Computed values

Compound & Case & Theory & Remark & Arsenic-75 quadrupolar coupling constant C_Q [MHz] \\
\hline
gallium arsenide (GaAs) & sodium atom occupying a gallium lattice site, charge -1, spin 1/2, about C3v symmetry, nucleus: As with 3 Ga at 2.44 Å and 1 Na at 2.68 Å, with the most spin & PBEsol on HSE06 geometries & rough, as it's sensitive to the k-mesh & -1.23 \\